First-principles data

Crystal & Space group & Method & AFQMC cohesive energy density [eV/Å³] \\
\hline
BeCN2 & Cmc21 & derived from r2SCAN and from AFQMC on cohesion (with the RPA's size correction) & 0.762 \\